First-principles data

| compound | space group | system | theory | remark | result |
|---|---|---|---|---|---|
| MnP-type platinum monogermanide | Pnma | (010) facet, 3.7 Å film | LDA | - | work function 5.24 eV |
| Cs2PtCl3F3 | Fmm2 | - | PBEsol | doubtful: the cell and its end members may not have kept one structure | energy of mixing from Cs2PtF6 and Cs2PtCl6 in the Fm-3m structure 28.75 meV/atom |